Computed values

Compound & Symmetry & System & Functional & Remark & Result \\
\hline
MnRh2O4 & Fd-3m & - & r2SCAN+U and HSE06 & - & electronic permittivity 5.76; ionic permittivity 3.76; refractive index 2.40; birefringence 0.000; reflectance below the gap 0.170; electronic polarisability 11.8 Å³ per formula unit \\
SrYAgTe2S & Cmcm & electrons & r2SCAN + spin-orbit coupling & The undoped crystal's own electrons and holes change the coefficient by 10 μV/K or more up to 10¹⁸ per cm³ at 900 K, and the second set's often at heavier doping and lower temperature too. Those values hang on the gap, and on giving electrons and holes the same relaxation time. r2SCAN usually makes a gap too narrow. HSE06 gives these bands a gap of 1.39 eV & Seebeck coefficient at 300 K (doping 1e+18 per cm³) -421 μV/K; Seebeck coefficient at 300 K (doping 1e+19 per cm³) -229 μV/K; Seebeck coefficient at 300 K (doping 1e+20 per cm³) -81 μV/K; Seebeck coefficient at 300 K (doping 1e+21 per cm³) -27 μV/K \\
Ta9VO25 & I-4 & holes & HSE06 + spin-orbit coupling & The holes are so heavy that they may hop rather than move in bands, which the calculation assumes & highest power factor over relaxation time (300 K) 3.5 ×10¹⁰ W/(m K² s); highest power factor over relaxation time (600 K) 8.0 ×10¹⁰ W/(m K² s); highest power factor over relaxation time (900 K) 11 ×10¹⁰ W/(m K² s) \\
titanium molybdenum aluminum carbide TiMo$_{2}$AlC$_{2}$ & P6$_{3}$/mmc & - & r2SCAN & - & plasma energy (a) 3.7 eV; plasma energy (c) 2.4 eV \\